Task: estimate the HSE result for lanthanum(III) oxide (0001) (R-3c) (7.7 Å thin film).
Answer: mean distance to the nearest neighbour 2.288 Å, distance between the film's outermost nuclei 6.480 Å and shortest distance between two atoms 2.175 Å

Task: estimate the HSE result for a (11-20)-oriented surface of NaBeSb (sodium beryllium antimonide) (P6<sub>3</sub>/mmc) (4.1 Å thin film).
Answer: mean distance to the nearest neighbour 2.470 Å, distance between the film's outermost nuclei 2.631 Å and shortest distance between two atoms 2.272 Å

Task: estimate the r²SCAN+rVV10 result for a 2D sheet of MnRhCl<sub>6</sub> (manganese rhodium chloride) (C2) (2-layer).
Answer: mean distance to the nearest neighbour 2.320 Å, height between the outermost atoms 8.602 Å and mean spacing of the layers 5.764 Å

Task: estimate the GGA-PBEsol result for a (110)-oriented surface of RbUAuTe<sub>3</sub> (rubidium uranium gold telluride) (Cmcm) (4.2 Å thin film).
Answer: mean distance to the nearest neighbour 2.815 Å, distance between the film's outermost nuclei 2.654 Å and shortest distance between two atoms 2.625 Å

Q: What does r²SCAN give for antifluorite lithium sulphide (110) (10.1 Å thin film)?
A: The mean distance to the nearest neighbour is 2.410 Å, the distance between the film's outermost nuclei is 7.941 Å and the shortest distance between two atoms is 2.378 Å.

Q: What does r²SCAN give for the (111) surface of Cu3Si (Pm-3m) (8.3 Å film)?
A: The mean distance to the nearest neighbour is 2.508 Å, the distance between the film's outermost nuclei is 6.361 Å and the shortest distance between two atoms is 2.487 Å.

Q: What does r²SCAN give for a (110)-oriented surface of CrMnAl<sub>2</sub> intermetallic (P4mm) (6.1 Å thin film)?
A: The mean distance to the nearest neighbour is 2.403 Å, the distance between the film's outermost nuclei is 4.590 Å and the shortest distance between two atoms is 2.227 Å.

Task: estimate the r²SCAN result for a (001)-oriented surface of LaIrAl<sub>2</sub> intermetallic (Cmcm) (7.3 Å thin film).
Answer: mean distance to the nearest neighbour 2.585 Å, distance between the film's outermost nuclei 6.078 Å and shortest distance between two atoms 2.460 Å

Task: estimate the r²SCAN result for the (10-10) surface of SrAgIn (P-62m) (6.7 Å film).
Answer: mean distance to the nearest neighbour 2.987 Å, distance between the film's outermost nuclei 5.454 Å and shortest distance between two atoms 2.905 Å

Task: estimate the r²SCAN result for a (001)-oriented surface of RuIrCu intermetallic (P4/nmm) (10.8 Å thin film).
Answer: mean distance to the nearest neighbour 2.552 Å, distance between the film's outermost nuclei 8.791 Å and shortest distance between two atoms 2.498 Å

Q: What does GGA-PBEsol give for a (11-20)-oriented slab of potassium hexafluoroiridate(V) (~8 Å thick, indexed on the ordered crystal's axes, outermost F replaced by Br)?
A: The mean distance to the nearest neighbour is 2.122 Å, the height between the outermost atoms is 8.017 Å and the distance from a replaced site to the nearest atom of the rest of the film is 2.357 Å.

Q: What does GGA-PBEsol give for a (110)-oriented surface of MoCo<sub>3</sub>Al<sub>2</sub> intermetallic (P4/mmm) (9.7 Å thin film)?
A: The mean distance to the nearest neighbour is 2.425 Å, the distance between the film's outermost nuclei is 8.122 Å and the shortest distance between two atoms is 2.365 Å.

Task: estimate the r²SCAN result for a (001)-oriented surface of padmaite (PdBiSe) (12.8 Å thin film).
Answer: mean distance to the nearest neighbour 2.641 Å, distance between the film's outermost nuclei 11.33 Å and shortest distance between two atoms 2.571 Å

Q: What does r²SCAN give for a (101)-oriented surface of Hf<sub>5</sub>SnSb<sub>2</sub> (hafnium tin antimonide) (I4/mcm) (7.5 Å thin film)?
A: The mean distance to the nearest neighbour is 2.888 Å, the distance between the film's outermost nuclei is 5.994 Å and the shortest distance between two atoms is 2.862 Å.

Task: estimate the r²SCAN result for La<sub>5</sub>PSe<sub>4</sub> (110) (I4/mmm) (9.0 Å thin film).
Answer: mean distance to the nearest neighbour 2.957 Å, distance between the film's outermost nuclei 6.384 Å and shortest distance between two atoms 2.850 Å

Q: What does GGA-PBEsol give for a (110)-oriented surface of NbCo<sub>2</sub>Ga intermetallic (Fm-3m) (8.3 Å thin film)?
A: The mean distance to the nearest neighbour is 2.449 Å, the distance between the film's outermost nuclei is 6.436 Å and the shortest distance between two atoms is 2.376 Å.